DFT results

With PBEsol, we obtain for a GaTa$_4$Se$_8$(001) slab (F$\bar{4}$3m) (5.2 Å thick film) a surface energy of 0.5 J m-2.
With PBEsol, we obtain for CaGaGeH (P3m1) a calculated maximum gap around the Fermi energy of 0.383 eV and a calculated energy gap between occupied and unoccupied states of 0.383 eV.
With r2SCAN+rVV10, we obtain for Pb substituting for Nb in Zr2NbMoN4 (Pmm2) (1 in 4) a ΔE$_{sub}$ of 4.3 eV.
With RPBE, we obtain for a Na$_2$CuO$_2$(010) slab (Immm) (9.1 Å thick film) (remark: doubtful) a surface energy of 0.7 J m-2.
With TPSS, we obtain for the neutral Sn vacancy in SnGe$_3$ (P6$_3$mc) (32-atom simulation cell) an electronic DOS in a window of about ±0.4 eV centered on the Fermi energy of 0.227 states/eV per atom.
With PBEsol, we obtain for Ga-site Pb (site 2 of 3) in Ga$_6$AsN$_5$ (P31m) (1 out of 18) (remark: doubtful: it includes the strain energy of another functional's geometry) a ΔE$_{sub}$ of 3.2 eV.
Calculations on the (010) surface of CoNiGe2 (Pmc21) (17.6 Å film) with LDA yield an E$_{vac}$ − E$_F$ of 4.5 eV.
Calculations on a Mo$_3$Ag$_2$(100) slab (C2/m) (6.8 Å thick film) with r2SCAN yield a calculated E$_{gap}$ of 0.0 eV.